Calculated properties

Compound  Space group  Case  Theory  Remark  Result
TaRuSb  F-43m  neutral Ru-on-Sb antisite, 24-atom cell  RPBE  doubtful: the moment doesn't fit the electron count, so bands are partly filled on this k-mesh  computed gap between the highest occupied and lowest unoccupied levels 0.000 eV
RbSO2F  P2_1/m, No. 11  H_O center, with 25% hydrogen  PBEsol  -  computed gap between the highest occupied and lowest unoccupied levels 0.000 eV
CsCuO  Cmcm  F substituting for O, 12.5% F  r2SCAN+D4  -  computed gap between the highest occupied and lowest unoccupied levels 0.455 eV
NiTe2  Pa-3, No. 205  -  PBEsol  -  computed gap between the highest occupied and lowest unoccupied levels 0.000 eV
Sn6GeSi5  P1, No. 1  V_Si^× center (site 1 of 5), supercell of 24 atoms  r²SCAN  -  computed gap between the highest occupied and lowest unoccupied levels 0.000 eV
ordered Sn0.125Si0.375Ge0.5  P-43m, No. 215  V_Sn^× center, supercell of 32 atoms  PBEsol  -  computed gap between the highest occupied and lowest unoccupied levels 0.000 eV
ordered W0.5Mo0.5S1.5Te0.5  P-6m2, No. 187  As_S center (site 1 of 3), substituted fraction x = 1/18  PBE+D3(BJ)  -  computed gap between the highest occupied and lowest unoccupied levels 0.000 eV
ordered In0.75Ga0.25P  P1, No. 1  Ti_In center (site 3 of 3), substituted fraction x = 1/12  HSE06  -  computed gap between the highest occupied and lowest unoccupied levels 1.244 eV; total spin magnetic moment of the cell 1 Bohr magnetons; maximum site-projected spin moment 0.753 Bohr magnetons
Ga6AsSb5  Pmm2  Zn substituting for Ga (site 1 of 4), 1 in 12  PBEsol  -  computed gap between the highest occupied and lowest unoccupied levels 0.000 eV
ordered In0.5Ga0.5S0.5Se0.5  P3m1, No. 156  Sb_S center (next to 3 Ga), with 25% antimony  HSE06  doubtful: a missing or small moment may come from starting with too little spin, or none  computed gap between the highest occupied and lowest unoccupied levels 0.000 eV; total spin magnetic moment of the cell 0.000 Bohr magnetons; maximum site-projected spin moment 0.000 Bohr magnetons
HfSeTe  -  sheet  HSE06  -  computed gap between the highest occupied and lowest unoccupied levels 0.166 eV
CdZn2O3  P3m1, No. 156  V_Zn^× center (site 3 of 4), supercell of 48 atoms  PBEsol  doubtful: the moment doesn't fit the electron count, so bands are partly filled on this k-mesh  computed gap between the highest occupied and lowest unoccupied levels 0.000 eV